We ran r²SCAN+rVV10//rev-vdW-DF2 on the reaction Ru(MeCp)2(g) + 24 H2O(g) → Ru(s) + 12 CO2(g) + 31 H2(g) (remark: this method missed its lab check, putting depositions too far uphill) and found that its electronic reaction energy is 13.45 eV, its reaction free energy with each gas at 1 bar (200 °C) is -1.05 eV, its reaction free energy with each gas at 1 bar (300 °C) is -2.94 eV and its reaction free energy with each gas at 1 bar (400 °C) is -4.92 eV.